Calculated properties

r2SCAN+rVV10 with HSE06 band edges gives a MgAl$_2$O$_4$ (100) (Fd-3m)/ZnGa$_2$Se$_4$ (001) (I-4) stack, lattice match 2 a valence band offset E$_v$(MgAl$_2$O$_4$) − E$_v$(ZnGa$_2$Se$_4$) of -3.55 eV and a conduction band offset E$_c$(MgAl$_2$O$_4$) − E$_c$(ZnGa$_2$Se$_4$) of 1.29 eV.
r2SCAN+rVV10 with HSE06 band edges gives a CaF$_2$ (110) (Fm-3m)/SnO$_2$ (110) (P4$_2$/mnm) stack, lattice match 2 a valence band offset E$_v$(CaF$_2$) − E$_v$(SnO$_2$) of -1.79 eV and a conduction band offset E$_c$(CaF$_2$) − E$_c$(SnO$_2$) of 4.85 eV.